A surface Ga atom (bonded to H and 3 O; 0.2 Å below the adsorbate-free surface's top heavy atom) beside reacted B2H6 (split into B2H5 (on O) and H (on Ga)) on bare β-Ga2O3 (010) surface (adsorbed at a surface density of 0.73 × 10¹⁴ per cm²) was studied in r2SCAN+rVV10 (remark: the surface is metastable, as it has a lower form; other products may be lower), where its Ga-H bond distance equals 1.53 Å, its length of the shortest gallium–oxygen bond equals 1.79 Å and its longest Ga–O bond equals 2.02 Å.